{"compound": "delta-FeSe", "system": "(10-10) surface plane, 13.3-Å-thick slab", "method": "DFT-PBE", "surface energy [J/m2]": 0.57}
{"compound": "Ta", "space_group": "Im-3m", "system": "(001) surface, 13.1 Å film", "lab value": "Ta (Im-3m): mean surface energy = 2.5 J/m² (solid-vapor, at the melting point)", "method": "PET-MAD-S 1.6 (machine-learned potential)", "surface energy [J/m2]": 2.80}
{"compound": "Pb2SSe", "space_group": "R-3m, rhombohedral", "system": "(11-20) surface plane, 8.5-Å-thick slab", "method": "DFT-PBEsol", "surface energy [J/m2]": 0.35}
{"compound": "Au5CuSn6", "space_group": "P-3m1", "system": "(10-10) surface, 3.7 Å film", "method": "vdW-DF-C09", "remark": "doubtful: it includes the strain energy of another functional's geometry", "surface energy [J/m2]": 0.93}
{"compound": "Zr2CS MAX phase", "space_group": "P63/mmc, hexagonal", "system": "(11-20) surface plane, 5.1-Å-thick slab", "method": "PET-OMat-S (machine-learned potential)", "surface energy [J/m2]": 2.06}
{"compound": "MgCdAsCl", "space_group": "P3m1, trigonal", "system": "(11-20) surface plane, 6.6-Å-thick slab", "method": "DFT-PBEsol", "surface energy [J/m2]": 0.30}
{"compound": "Fe5Co2", "space_group": "C2/m", "system": "(110) surface, 3.8 Å film", "method": "DFT-PBEsol", "surface energy [J/m2]": 2.86}
{"compound": "half-Heusler ScAuSn", "system": "(110) surface plane, 11.3-Å-thick slab", "method": "vdW-DF-C09", "remark": "doubtful: it includes the strain energy of another functional's geometry", "surface energy [J/m2]": 1.67}